* Cu2Pd3W (P4/mmm, #123): hybrid DFT (HSE06) N(E) within ~0.2 eV of EF 0.410 states/eV per atom
* Ni4LaSb2 (R-3m, #166): DFT (r2SCAN) N(E) within ~0.2 eV of EF 0.691 states/eV per atom
* W2NiAl3 (R-3m): rSCAN N(E) within ~0.2 eV of EF 0.407 states/eV per atom
* WMo5N3 (P3m1), +1% biaxial strain in the (0001) plane: vdW-DF-C09 N(E) within ~0.2 eV of EF 0.576 states/eV per atom